Zr4PtAu (P4/mcc); DFT (r2SCAN); colour CIELAB (L*) 81; colour CIELAB (a*) 0.00; colour CIELAB (b*) 5; colour CIELAB (C*) 5
Ti3TaSn2C2 (P3m1); DFT (r2SCAN); colour CIELAB (L*) 73; colour CIELAB (a*) 0.00; colour CIELAB (b*) -2; colour CIELAB (C*) 2
MgTa2Ir3 (P4/mmm); DFT (r2SCAN); colour CIELAB (L*) 77; colour CIELAB (a*) 1; colour CIELAB (b*) -3; colour CIELAB (C*) 3
tetragonal Nb2CrRu (P4/mmm); DFT (r2SCAN); colour CIELAB (L*) 82; colour CIELAB (a*) 2; colour CIELAB (b*) 5; colour CIELAB (C*) 5